hybrid DFT (HSE06) run on ordered Hf₀.₅Zr₀.₅O₂ [Pc, #7], Hf vacancy, polar orthorhombic phase, Hf and Zr in alternate (001) planes, charge -1, spin 1/2, about C1 symmetry, nucleus: Zr with 7 O at 2.04 to 2.29 Å, 5.12 Å from the atom with the most spin (remark: the state is in doubt; the sign means little, as η is near 1) finished: ⁹¹Zr nuclear quadrupole coupling constant (NQCC) = 27.4 MHz, nuclear quadrupole coupling asymmetry η = 0.98
r2SCAN on HSE06 geometries run on monoclinic zirconium(IV) oxide [P2₁/c, #14], H in an interstitial position next to N on the O site, charge -1, spin 1/2, on the O site with 3 Zr at a mean 2.09 Å, about C1 symmetry, nucleus: Zr with 7 O at 2.03 to 2.30 Å, 3.97 Å from the atom with the most spin (remark: not checked against measurements; this charge is never the stable one) finished: ⁹¹Zr nuclear quadrupole coupling constant (NQCC) = -28.4 MHz